bare Ta(110), N atom (in C2H6N; bonded to 2 C, and to 2 Ta of the surface) of the adsorbed product of the step Ti(NMe2)4 → Ti(NMe2)3* + NMe2*, coverage 0.81 per nm² by r2SCAN+rVV10 (remark: the product may have lower forms) → shortest N-C bond distance 1.47 Å, largest bonded N–C distance 1.48 Å, shortest N(adsorbate)–Ta(surface) bond length 2.24 Å, longest N–Ta bond length to the surface 2.25 Å, perpendicular height above the outermost heavy atom of the adsorbate-free substrate 1.9 Å
Cl/Si<sub>0.5</sub>Ge<sub>0.5</sub>(100)-(2×1) with two Cl per dimer, one on each atom, N atom (bonded to 2 C and Hf, and to Si of the surface) of intact adsorbed Hf(NMe2)4, surface concentration Γ = 0.82 nm⁻² by r2SCAN+rVV10 (remark: one random arrangement of the alloy; at best metastable, as a reacted form is lower) → shortest N-C bond distance 1.48 Å, largest bonded N–C distance 1.49 Å, N–Hf bond length 2.32 Å, N–Si bond length to the surface 1.88 Å, perpendicular height above the outermost heavy atom of the adsorbate-free substrate 0.1 Å
InGaZnO<sub>4</sub> (amorphous, 6.9 surface OH per nm²), N atom (bonded to 2 C and Ga; accepting an H bond from O) of intact adsorbed Ga(NMe2)3, surface concentration Γ = 0.86 nm⁻² by r2SCAN+rVV10 (remark: one small patch, and a learned potential made the glass; the surface is metastable, as it has a lower form; a bond of the surface opens) → shortest N-C bond distance 1.46 Å, largest bonded N–C distance 1.47 Å, N–Ga bond length 1.94 Å, H···acceptor distance of the hydrogen bond accepted from O 1.45 Å, perpendicular height above the outermost heavy atom of the adsorbate-free substrate 1.9 Å
pristine NiSi(010) in the Pnma setting with b as the smallest lattice parameter, N atom (bonded to 2 C and Ta) of intact adsorbed Ta(NtBu)(NEt2)3, surface concentration Γ = 0.44 nm⁻² by r2SCAN+rVV10 (remark: the thin slab distorts; the surface is metastable, as it has a lower form) → shortest N-C bond distance 1.46 Å, largest bonded N–C distance 1.47 Å, N–Ta bond length 1.96 Å, perpendicular height above the outermost heavy atom of the adsorbate-free substrate 3.6 Å
hydroxylated hexagonal La<sub>2</sub>O<sub>3</sub>(0001) surface at a coverage of 10.0 OH nm⁻², N atom (in C6H16N2Zr; bonded to 2 C and Zr; accepting an H bond from O; one of 2 alike) of the adsorbed product of the step O-H* + O-Zr(NEtMe)3* → (O)2Zr(NEtMe)2* + HNEtMe (earlier: Zr(NEtMe)4 binds at O-H and loses NEtMe as HNEtMe), surface concentration Γ = 0.83 nm⁻² by r2SCAN+rVV10 (remark: one of several forms of this termination; the surface is metastable, as it has a lower form; the product may have lower forms) → shortest N-C bond distance 1.45 Å, largest bonded N–C distance 1.46 Å, N–Zr bond length 2.21 Å, H···acceptor distance of the hydrogen bond accepted from O 1.93 Å, perpendicular height above the outermost heavy atom of the adsorbate-free substrate 1.8 Å